First-principles data

[HSE06] Ga4SiC4 (P63mc): volume per atom = 11.9 Å³/atom
[the study of doping limits (r2SCAN+rVV10, against HSE06's band edges)] In2HfS3 (P21/m): n-type pinning energy below the CBM = -0.26 eV, p-type pinning energy relative to the VBM = -0.21 eV
[r2SCAN] MoAl4 (Cm): modulus of rigidity = 81 GPa, elastic modulus (E) = 198 GPa
[r2SCAN+rVV10] Cs3GeSe3 (C2/c), (100) surface: E_surf = 0.31 J m⁻²
[band alignment in G0W0 (on r2SCAN's bands)] Tb2Ti2O7 (Fd-3m), (110) surface (remark: 4f levels left out): ionisation energy of the most stable surface (G₀W₀) = 7.21 eV, depth of the G0W0 quasiparticle conduction band edge below the vacuum level = 2.39 eV
[BEEF-vdW, on RPBE's structures] ZnSnBiAs (01-12) surface (R3m) (remark: relaxed again to a volume 10% larger than its try's): O adsorption energy (BEEF-vdW) = 0.73 eV
[r2SCAN] HfPtGe (210) surface (Pnma): E_surf = 1.48 J m⁻²
[r2SCAN+rVV10] Tl2CdBr2Cl2 (I4/mmm): E_form = -1.15 eV per atom